Si(100)-(2×1), with one OH and one H on each dimer, and every OH on the same side of the row, band of the twist of CH2 bonded to C and N (the higher in wavenumber of 2 such; 2 modes per cell) at the reacting site after the step O-H* + Hf(NEtMe)4 → O-Hf(NEtMe)3* + HNEtMe, 1.2 nm² cell; rev-vdW-DF2 (remark: the product may have lower forms); harmonic wavenumber (intensity-weighted mean) 1299 cm-1
pristine Ru(0001), reaction MoO2Cl2 → MoOCl2* + O* at a full inhibitor layer of butylphosphonic acid (bound by BuPO3H2 → PC4H10O3* + ½ H2; 5.7 per nm²), 1.57 nm² surface unit cell, gas-phase pressure of 10 Pa; transition-state theory on rev-vdW-DF2//r²SCAN+rVV10 (remark: not checked against measurements; an inhibitor lifts off the surface, over an unknown barrier; from a constrained structure, not a true saddle; includes a rearrangement of the surface; other bonds change too; the adsorbed precursor is ionized, so this holds only at about one per cell; the inhibitors move aside, over an unknown barrier; the product can fall back, so it assumes a further step that takes 1 s; the reference layer relaxed to a lower form; the top may be a constrained point on the way into the layer; with estimated vibrations); log10 of the net rate per site in s⁻¹, ignoring competing reactions (250 °C) -13.5; log10 of the net rate per site in s⁻¹, ignoring competing reactions (400 °C) -11.9; log10 of the net rate per site in s⁻¹, ignoring competing reactions (550 °C) -12.1
ceria (ceric oxide) (Fm-3m, #225), Si replacing Ce, under the most favourable growth conditions for the dopant, Δμ_Si = -4.05 eV and Δμ_Ce = -6.16 eV relative to the elemental phases; r²SCAN with HSE06 band edges (remark: not checked against measurements); formation energy with Fermi level at valence band top (charge +4) -1.43 eV; formation energy with Fermi level at valence band top (charge +3) -1.00 eV; formation energy with Fermi level at valence band top (charge +2) 0.26 eV; formation energy with Fermi level at valence band top (charge +1) 2.04 eV; formation energy with Fermi level at valence band top (charge 0) 2.73 eV; formation energy with Fermi level in mid gap 2.73 eV
β-Ga2O3 (C2/m), Nb on Ga's site, in its lowest form at each charge; DFT-HSE06 (remark: the supercell may bias an open shell's anisotropy; not checked against measurements); change in formation energy at a hydrostatic volume change of -1.5% (charge +1, Fermi level at the valence band top) 106 meV; change in formation energy at a hydrostatic volume change of +1.5% (charge +1, Fermi level at the valence band top) -102 meV; change in formation energy at -2% biaxial strain in the (001) plane (charge +1, Fermi level at the valence band top) 211 meV; change in formation energy at +2% biaxial strain in the (001) plane (charge +1, Fermi level at the valence band top) -126 meV; change in formation energy at -1% strain under uniaxial stress along [100] (charge +1, Fermi level at the valence band top) 2 meV; change in formation energy at +1% strain under uniaxial stress along [100] (charge +1, Fermi level at the valence band top) 0 meV
gaseous AlMe(OtBu), name: (tert-butoxo)(methyl)aluminium; ωB97M-V//ωB97X-D3(BJ); Al 3s share of the orbital emptied by vertical ionization 36 %; Al 3p share of the orbital emptied by vertical ionization 28 %; C 2p share of the orbital emptied by vertical ionization 13 %; O 2p share of the orbital emptied by vertical ionization 9 %; share of the orbital emptied by vertical ionization that lies outside the free atoms' occupied shells 7 %; root-mean-square radius of the orbital emptied by vertical ionization 1.9 Å
HfO2 on Ge(001), model's 2 Ge atoms bonded to two Ge, one H and one O in the Ge in a stack; PBEsol on HSE06 geometries (remark: atoms' shifts narrowly missed their lab check; one small model of the interface); mean initial-state Ge 2p binding-energy shift (relative to the mean line inside the Ge) 0.17 eV; lowest initial-state Ge 2p binding-energy shift (relative to the mean line inside the Ge) 0.05 eV; highest initial-state Ge 2p binding-energy shift (relative to the mean line inside the Ge) 0.28 eV
polar orthorhombic (Pca21) Hf0.5Zr0.5O2 with Y on 6.25% of the cation sites, Ce on 3.12% of the cation sites and compensating vacancies on 1.56% of the O sites, stress-free, one quasi-random Zr15Hf14Y2CeO63 cell; DFT-PBEsol; mean static permittivity (at fixed strain) 25.1; static permittivity along the long axis a (at fixed strain) 21.9; static permittivity along b (at fixed strain) 26.6; static permittivity along the polar axis c (at fixed strain) 26.7
amorphous InGaZnO4 with a low mass density of 4.75 g cm⁻³, Ga atom (bonded to 4 O at 1.80 to 1.93 Å), defect-free, melt-quenched sample 4; LAK on r²SCAN geometries (remark: such values missed their lab check; a learned potential made the glass); quadrupole coupling C_Q of ⁷¹Ga 18.4 MHz
methylated amorphous SiO2 as a model for SiOCH, with 2.8 Si–CH3 nm⁻² and 1.4 OH nm⁻², triisobutylaluminium adsorbed, slab cell with a surface area of 1.45 nm²; rev-vdW-DF2//r²SCAN+rVV10 (remark: not checked against measurements; crowded by its periodic images; one patch of a glass that a learned potential made; the slab may have a lower form); molecular adsorption energy (negative if bound) -1.16 eV
gas-phase EI fragmentation ZnI2 + e⁻ → [ZnI]⁺ + I + 2e⁻; CCSD(T)//ωB97X-D3(BJ) (remark: not checked against measurements); thermochemical threshold energy at 0 K 11.47 eV
reaction SiHI* → SiH* + I* on Si-terminated ZrSi2(021) (axes c < a < b); rev-vdW-DF2 (remark: this method missed its lab check); activation barrier from the adsorbed reactant 0.13 eV
gas-phase reaction W(O)HF3 → WOF2 + HF; transition-state theory on CCSD(T)//PBE0-D3(BJ) (remark: not checked against measurements); log10 of the high-pressure rate constant in s⁻¹ (200 °C) -10.3; log10 of the high-pressure rate constant in s⁻¹ (300 °C) -6.1; log10 of the high-pressure rate constant in s⁻¹ (400 °C) -3.1
Ni diffusion along the Σ9 (114)[1-10] symmetric tilt grain boundary in bcc W; DFT-r2SCAN (remark: this method missed its lab check); migration barrier of the pair of substitutional Ni and a vacancy on W sites (along [1-10]) 2.02 eV; migration barrier of the pair of substitutional Ni and a vacancy on W sites (along [22-1]) 3.08 eV; migration barrier of the Ni interstitial or interstitialcy (along [1-10]) 1.85 eV
SiH2(OH)–GeH3 + H2O (aqueous Si–Ge cleavage, SiGe cluster model), in neat water with 3 additional explicit waters, associative route; ωB97M-V/C-PCM//B3LYP-D4 (remark: this method missed its lab check; ωB97M-V's barriers for Ge and SiGe are far above those from measured etch rates); Gibbs energy barrier at 25 °C (largest rise from the reactants or any minimum reached first) 97.6 kJ/mol; log10 of the Eyring rate per bond in s⁻¹ (25 °C, in pure water) -4.3
amorphous multicomponent oxide with In, Ga and Zn cations in a mole ratio of 4:1:1, Ga atom (neighbours O at 1.78, 1.84, 1.85 and 1.87 Å; nearest metal Zn at 2.70 Å; 2.51 Å from the defect) at interstitial H (charge 0; as H on metal; nearest metals Zn at 1.8 Å, Zn at 2.3 Å, Zn at 2.3 Å, Ga at 2.3 Å and Ga at 2.5 Å); HSE06 on r²SCAN geometries (remark: a learned potential made the glass; the structure isn't a minimum in HSE06; this form is never the stable one in HSE06); net s spin on the atom (in its PAW sphere) -0.002 electrons; net p spin on the atom (in its PAW sphere) -0.004 electrons; net d spin on the atom (in its PAW sphere) -0.001 electrons
gas-phase protolysis Rh(C2H4)2Cp + HCl → Rh(C2H4)2Cl + CpH; PBE0-D3(BJ)//ωB97X-D3(BJ) (remark: the same calculation in ωB97M-V missed its lab check on transition metals' reaction enthalpies); reaction enthalpy at 298 K 87.2 kJ/mol
Ge(001)-2×1:H (otherwise fully H-covered) at −1.5% in-plane strain, reaction Cl* + H* → HCl(g) (recombinative desorption) at the two atoms of one dimer (Ge-Cl and Ge-H), lateral cell area of 2.48 nm²; rev-vdW-DF2//r²SCAN+rVV10 (remark: r2SCAN+rVV10 missed its lab check on barriers); activation barrier 1.48 eV; reverse barrier (from the adsorbed products) 0.03 eV; overall barrier (largest rise from any state to a later one, desorption included) 1.70 eV
Mo(110)-(2×1) with 0.5 ML of O in threefold hollow sites, F atom (bonded to B; one of 2 alike) of intact adsorbed BF3, coverage = 0.89/nm2; PBEsol ΔSCF on r²SCAN+rVV10 geometries (remark: its lab check passed, but had no case like this); core-level F 1s binding energy (from the Fermi level, calibrated to one measured line) 685.73 eV
YAG (Y3Al5O12) (Ia-3d), Sb on Al's site, on the 16a site with 6 O neighbours at a mean 1.92 Å; r²SCAN with HSE06 band edges; zero phonon line (hole capture at charge 0) 3.85 eV; relaxation energy (hole capture at charge 0) 1.26 eV; mean phonon energy (hole capture at charge 0) 69 meV; lower bound on the Huang Rhys factor (hole capture at charge 0) 18.4; classical barrier to nonradiative capture (hole capture at charge 0) 1.33 eV; emission width at 300 K (hole capture at charge 0) 0.74 eV
amorphous multicomponent oxide with In, Ga and Zn cations in a mole ratio of 1:4:1, Ga atom (neighbours O at 1.80, 1.81, 1.86 and 1.93 Å; nearest metal Ga at 2.98 Å), defect-free, melt-quenched sample 2; r²SCAN ΔSCF (remark: not checked against measurements; a learned potential made the glass); core-level Ga 2p binding-energy shift (relative to its element's mean in the defect-free film) 0.01 eV
calcium germanide (CaGe) (Cmcm, #63), r2SCAN cell and atomic positions, with b > a > c; r²SCAN+SOC + Boltzmann transport with a constant mean free path (remark: not checked against measurements); transverse orbital magnetoresistance Δρ/ρ (averaged over three axes, with field times mean free path at 100 T nm) 0.98 %; transverse orbital magnetoresistance Δρ/ρ (averaged over three axes, with field times mean free path at 1000 T nm) 34 %; longitudinal orbital magnetoresistance Δρ/ρ (averaged over three axes, with field times mean free path at 100 T nm) 0.21 %; longitudinal orbital magnetoresistance Δρ/ρ (averaged over three axes, with field times mean free path at 1000 T nm) 5.8 %
a shorted capacitor of wurtzite GaN (0001) between Zr-ended ZrN(111) electrodes, 8 cation planes thick, rock-salt ZrN strained to fit the film, abrupt single-domain model; r²SCAN+rVV10 (remark: not checked against measurements); lower principal strain of the electrode to fit the film (positive if tensile) -1.7 %; higher principal strain of the electrode to fit the film (positive if tensile) -1.7 %
amorphous In-Sn-Zn oxide (In:Sn:Zn = 4:1:1); DFT-HSE06 (remark: a learned potential made the glass; not checked against measurements); share of the lowest empty state on In 35 %; share of the lowest empty state on Sn 7 %; share of the lowest empty state on Zn 6 %; share of the lowest empty state on O 52 %
polar orthorhombic (Pca21) ZrO2 with La on 12.5% of the cation sites, Ge on 6.25% of the cation sites and compensating vacancies on 3.12% of the O sites, stress-free, one quasi-random Zr26La4Ge2O62 cell; DFT-PBEsol (remark: not checked against measurements; the polar phase is strongly distorted; a more distorted form of the stress-free polar phase is lower); mean optical permittivity 5.30